{"compound": "CVZr", "space_group": "Cmmm", "system": "on the lattice of TiVC", "method": "r²SCAN+SOC", "mean density of states in a window of roughly ±0.2 eV centred on E_F [states/eV per atom]": 0.488}
{"compound": "Cu2Ti3", "space_group": "I4/mmm", "system": "at 4 GPa", "method": "HSE03", "calculated VBM–CBM gap [eV]": 0.00}
{"compound": "Y2Rh3Al", "space_group": "R-3m", "method": "r²SCAN", "calculated density [g cm⁻³]": 7.999, "avg. NN distance r_NN [Å]": 2.644, "cell parameter a [Å]": 5.623, "lattice parameter c [Å]": 11.68, "mean bond length between the Y site and its 16 nearest neighbours [Å]": 3.171}
{"compound": "AlGaSb2O8", "space_group": "P2", "method": "SevenNet-l3i5 (machine-learned potential)", "bulk modulus [GPa]": 179}